Simulation summary

the aqueous cleavage of the Si-N bond of Si(NH2)2-NH in the ring Si(NH2)2NH(SiH2NH)2 (a cluster model of silicon nitride) by HF with H3O⁺ (3 further explicit waters, etchant at 1 mol/L, its parts already together, associative path) was studied in ωB97M-V/SMD//B3LYP-D4 (remark: this method missed its lab check; the change with temperature is unreliable; probably overstates the barrier, as another protonated group would leave first; another path, with a much lower barrier, may be taken instead; ωB97M-V's Si-N barriers are far below those from measured etch rates), where its ΔG‡ at 80 °C (maximum rise in G from the reactants or any prior minimum) equals 27.0 kJ/mol and its log10 of the Eyring rate constant per bond (s⁻¹) at 80 °C and 1 M preassociated etchant equals 8.9.